compound  symmetry  system  method  remark  ⁵⁵Mn NQCC (eQV_zz/h) [MHz]
monoclinic ZrO2  P21/c, monoclinic  substitutional Mn on the Zr site (Mn_Zr), charge +1, spin 2, about C1 symmetry, nucleus: Mn with 6 O at 1.83 to 2.05 Å, part of the defect and with the most spin  DD-PBE0 on HSE06 geometries  not checked against measurements  26.5